Computed values

| Formula | Space group | Method | Magnetic moment [μB per atom] |
|---|---|---|---|
| Sc<sub>5</sub>Se<sub>4</sub>S | No. 166 | r2SCAN+rVV10 | 0.00 |